At the DFT-r2SCAN level, LiPt₂Ga (I4/mmm, no. 139) shows a magnetic moment of 0.0 μB/atom. At the r²SCAN+rVV10 level, TlB₃O₅ (P2₁2₁2₁, no. 19) shows a magnetic moment of 0.0 μB/atom. At the r²SCANh level, Cu₃PS₄ (Pmn2₁, no. 31) shows a magnetic moment of 0.0 μB/atom. At the DFT-r2SCAN level, Ba₄CoTi₃O₁₁ (I4mm, no. 107) shows a magnetic moment of 0.0 μB/atom. According to DFT-r2SCAN, Na₃Fe₂N₄ (Pnma, no. 62) has a magnetic moment of 0.0 μB/atom. At the DFT-r2SCAN level, CsSiBS₄ (I4̄, no. 82) shows a magnetic moment of 0.0 μB/atom. At the DFT-HSE06 level, BaAg₂SiO₄ (I4̄2m, no. 121) shows a magnetic moment of 0.0 μB/atom. At the DFT-r2SCAN level, NaRh₆Sn₄ (P6̄m2, no. 187) shows a magnetic moment of 0.0 μB/atom.